{"compound": "ordered Mg0.5Zn0.5O", "space_group": "No. 26", "system": "Sb incorporated on the Mg sublattice, an ordered alloy", "method": "hybrid DFT (HSE06)", "remark": "this charge state isn't settled", "distance from the Sb atom to its nearest neighbour, O (charge +3) [Å]": 1.88, "displacement of the Sb atom from the lattice site (charge +3) [Å]": 0.05, "distance from the Sb atom to its nearest neighbour, O (charge +1) [Å]": 2.00, "displacement of the Sb atom from the lattice site (charge +1) [Å]": 0.15}